Simulation summary

| Formula | Case | Method | Remark | Result |
|---|---|---|---|---|
| bimolecular gas-phase abstraction step H + Al(CH<sub>3</sub>)<sub>2</sub>Cl → Al(CH<sub>3</sub>)<sub>2</sub> + HCl | - | transition-state theory with Eckart tunneling on ωB97M-V//ωB97X-D3(BJ) | - | log₁₀[k<sub>∞</sub>(100 °C)/(cm³ molec⁻¹ s⁻¹)] -22.5; log₁₀[k<sub>∞</sub>(200 °C)/(cm³ molec⁻¹ s⁻¹)] -20.0; log₁₀[k<sub>∞</sub>(300 °C)/(cm³ molec⁻¹ s⁻¹)] -18.4; log₁₀[k<sub>∞</sub>(400 °C)/(cm³ molec⁻¹ s⁻¹)] -17.2 |
| Si(110):H with a single H on every topmost Si atom | Mo atom (in ClMoO2; bonded to 2 O and Cl, and to Si of the surface) of the adsorbed product of the step Si-H* + MoO2Cl2 → Si-MoO2Cl* + HCl, areal coverage of 0.80 per square nanometer | PBEsol ΔSCF on r2SCAN+rVV10 geometries | not checked against measurements; the product may have lower forms; less sure, as electrons probably drifted into a level that the hole pulls down; less sure for a transition metal in a compound | Mo 3d5/2 XPS chemical shift vs. Mo bonded to 2 O and 2 Cl in MoO<sub>2</sub>Cl<sub>2</sub> vapor -4.04 eV |
| α-In2Se3-type monolayer of In2Se3 in its polar form | the polar form is taken with its fourfold metal below and sixfold above, doped by two symmetric gates, carriers at 300 K, atoms held fixed, steps are vacuum above minus below, each extrapolated to the plane midway between the outermost atoms | GGA-PBEsol | not checked against measurements | electrostatic potential jump at a sheet hole density of 10×10¹³ cm⁻² -952.0 mV; electrostatic potential jump at a sheet hole density of 3×10¹³ cm⁻² -1149.1 mV; electrostatic potential jump at a sheet hole density of 1×10¹³ cm⁻² -1204.2 mV; potential step at zero carrier density -1231.4 mV; ΔV at n<sub>e</sub> = 1×10¹³ cm⁻² -1200.0 mV; ΔV at n<sub>e</sub> = 3×10¹³ cm⁻² -1136.5 mV |
| a Si dangling bond (backed by two C and one N) near the interface of nitrided SiO2 on 4H-SiC(11-20) | 0.6 Å into the 4H-SiC from interface 2, total charge 0, reaction: Si-H → bare Si + H in a nearby bond | HISS + transition-state theory with a kT/h prefactor | one path at one site in one model; the bonds that change differ from those named; the same calculation in HSE06 missed its lab check | log₁₀ of the forward reaction rate (s⁻¹) including zero-point energy at 125 °C -30.0; log₁₀ of the forward reaction rate (s⁻¹) including zero-point energy at 400 °C -12.2; common logarithm of the zero-point-corrected back-reaction rate in s⁻¹ at 125 °C 6.4; common logarithm of the zero-point-corrected back-reaction rate in s⁻¹ at 400 °C 9.3 |